DFT results

1. Al substitution for Si at the (112)[11̄0] symmetric tilt GB in C11b-type WSi₂, substitutional at the most compressed Si site, one solute per 0.82 nm²: DFT (r2SCAN) (remark: not checked against measurements) segregation energy E_seg (zero: solute substituting in bulk WSi₂, negative: bound) 0.06 eV